Calculated properties

crystal; symmetry; theory; atomic volume [Å³ per atom]
CuC4NH3I; #2; r2SCAN+D3(BJ); 12.6
Hf2ZrIrN; #63; PBEsol; 16.1
Co3PtNi3; P63/m; r²SCAN; 11.4
CsRhSe2; #160; MACE-MPA-0 (machine-learned potential); 26.5